First-principles data

When RbGdS2 [R-3m] (at 600 K) is calculated with r²SCAN+rVV10, the 100 × F_cubic/F_harmonic at classical thermal displacements is 28, the % of heat-carrying phonon scattering from 4ph processes is 17 and the percent of lattice heat conduction due to interband phonon tunneling is 5.
When triclinic Bi4O7 [P-1, #2] (at T = 300 K) is calculated with r²SCAN, the 100 × F_cubic/F_harmonic at classical thermal displacements is 16, the % of heat-carrying phonon scattering from 4ph processes is 27 and the percent of lattice heat conduction due to interband phonon tunneling is 46.
When Ca2RuSbO6 [P21/c] (at 300 K) is calculated with r²SCAN, the 100 × F_cubic/F_harmonic at classical thermal displacements is 17, the % of heat-carrying phonon scattering from 4ph processes is 10 and the percent of lattice heat conduction due to interband phonon tunneling is 8.
When tetragonal Ag2CdO4 [I41/amd, #141] (at T = 300 K) is calculated with r²SCAN, the 100 × F_cubic/F_harmonic at classical thermal displacements is 18, the % of heat-carrying phonon scattering from 4ph processes is 8 and the percent of lattice heat conduction due to interband phonon tunneling is 5.
When tetragonal Zr2Pt2GaSb [I-42d, #122] (at T = 300 K) is calculated with r²SCAN, the 100 × F_cubic/F_harmonic at classical thermal displacements is 14, the % of heat-carrying phonon scattering from 4ph processes is 4 and the percent of lattice heat conduction due to interband phonon tunneling is 3.
When rhombohedral Ca2YBiO6 [R3, #146] (at T = 600 K) is calculated with r²SCAN, the 100 × F_cubic/F_harmonic at classical thermal displacements is 23, the % of heat-carrying phonon scattering from 4ph processes is 6 and the percent of lattice heat conduction due to interband phonon tunneling is 12.
We ran r²SCAN on rhombohedral LiCa3OsO6 [R-3c, #167] (at T = 300 K) and found that its 100 × F_cubic/F_harmonic at classical thermal displacements is 16, its % of heat-carrying phonon scattering from 4ph processes is 13 and its percent of lattice heat conduction due to interband phonon tunneling is 20.
When Cu2BeGeTe4 [I-4] (at 300 K) is calculated with r²SCAN+rVV10, the 100 × F_cubic/F_harmonic at classical thermal displacements is 20, the % of heat-carrying phonon scattering from 4ph processes is 13 and the percent of lattice heat conduction due to interband phonon tunneling is 0.00.
We ran r²SCAN on rhombohedral Ag4GeP10 [R3m, #160] (at T = 600 K) and found that its 100 × F_cubic/F_harmonic at classical thermal displacements is 25, its % of heat-carrying phonon scattering from 4ph processes is 23 and its percent of lattice heat conduction due to interband phonon tunneling is 21.
We ran r²SCAN on triclinic CuWO4 [P-1, #2] (at T = 300 K) and found that its 100 × F_cubic/F_harmonic at classical thermal displacements is 14, its % of heat-carrying phonon scattering from 4ph processes is 8 and its percent of lattice heat conduction due to interband phonon tunneling is 4.
When rhombohedral ordered MgSe0.5S0.5 [R-3m, #166] (at T = 600 K) is calculated with r²SCAN, the 100 × F_cubic/F_harmonic at classical thermal displacements is 27, the % of heat-carrying phonon scattering from 4ph processes is 19 and the percent of lattice heat conduction due to interband phonon tunneling is 12.
When monoclinic YP5O14 [C2/c, #15] (at T = 300 K) is calculated with r²SCAN, the 100 × F_cubic/F_harmonic at classical thermal displacements is 13, the % of heat-carrying phonon scattering from 4ph processes is 25 and the percent of lattice heat conduction due to interband phonon tunneling is 38.
When orthorhombic Mg2(BO3)F [Pnma, #62] (at T = 600 K) is calculated with r²SCAN, the 100 × F_cubic/F_harmonic at classical thermal displacements is 19, the % of heat-carrying phonon scattering from 4ph processes is 13 and the percent of lattice heat conduction due to interband phonon tunneling is 22.
When VAl10 [Fd-3m] (at 300 K) is calculated with r²SCAN, the 100 × F_cubic/F_harmonic at classical thermal displacements is 17, the % of heat-carrying phonon scattering from 4ph processes is 8 and the percent of lattice heat conduction due to interband phonon tunneling is 30.
We ran r²SCAN+rVV10 on tetragonal KPrTe4 [P4/nbm, #125] (at T = 300 K) and found that its 100 × F_cubic/F_harmonic at classical thermal displacements is 22, its % of heat-carrying phonon scattering from 4ph processes is 6 and its percent of lattice heat conduction due to interband phonon tunneling is 8.
When tetragonal AgIn5S8 [P-42m, #111] (at T = 300 K) is calculated with r²SCAN+rVV10, the 100 × F_cubic/F_harmonic at classical thermal displacements is 20, the % of heat-carrying phonon scattering from 4ph processes is 21 and the percent of lattice heat conduction due to interband phonon tunneling is 6.